Simulation summary

compound, space group, system, method, work function [eV]
tetragonal SnMg7(100), "I4/mmm, No. 139", film thickness 4.5 Å, optB88-vdW, 3.2
tetragonal Ga4La9(110), "I4/m, No. 87", film thickness 8.6 Å, PBEsol, 3.1
tetragonal Pt8Ti(100), "I4/mmm, No. 139", film thickness 16.6 Å, r2SCAN+SOC, 5.2
CaIrP, I41md, "(110) surface, 11.7 Å film", r2SCAN+SOC, 3.7
tetragonal NiNbSi2(100), "P4/nmm, No. 129", film thickness 5.3 Å, r2SCAN, 4.7
rhombohedral NiRu5(10-10), "R32, No. 155", film thickness 6.6 Å, HSE06, 4.5
tetragonal NiRhMg4(100), "I422, No. 97", film thickness 12.4 Å, PBEsol, 3.5
SrZnGa, Imm2, "(010) surface, 11.3 Å film", HSE06, 3.7
trigonal Sn7Ti10(10-11), "P-31m, No. 162", film thickness 8.7 Å, HSE06, 3.8
In3Te2, -, "(11-20) film, approx. thickness 9 Å, Ga instead of the outermost In", LDA, 4.5
In3BiTe4, I4/mmm, "(100) surface, 9.4 Å film", r2SCAN, 4.4
tetragonal AlRh3(100), "I4/mmm, No. 139", film thickness 5.7 Å, BEEF-vdW, 5.1
Pt4Ni3Sn, I4/mmm, "(100) surface, 3.9 Å film", PBEsol+SOC, 5.1
rhombohedral SnAg6Mg8(0001), "R-3, No. 148", film thickness 11.2 Å, optPBE-vdW, 3.5
trigonal BiNiTe(11-20), "P3m1, No. 156", film thickness 8.0 Å, r2SCAN+rVV10, 4.6
VNi, P4/nmm, "(101) surface, 10.3 Å film", HSE06, 4.5